A Ga atom (bonded to 4 O; 3.75 Å from the defect) at an O vacancy (charge +2; the missing O was bonded to 1 Ga and 2 Zn; nearest metals Zn at 2.3 Å, Ga at 2.3 Å, Ga at 3.0 Å, Zn at 3.2 Å and Ga at 3.8 Å) in amorphous InGaZnO4 of low density (5.53 g/cm³) was studied in DFT (r2SCAN) (remark: not checked against measurements; a learned potential made the glass; includes a lasting rearrangement of the glass; without the cell's charged background, about 0.2 eV higher per unit of positive charge; with the core hole its sign may differ), where its initial-state chemical shift of the Ga 1s binding energy from its mean in the defect-free film equals -0.32 eV and its initial-state ΔBE(Ga 1s) vs. the same atom without the defect equals 0.19 eV.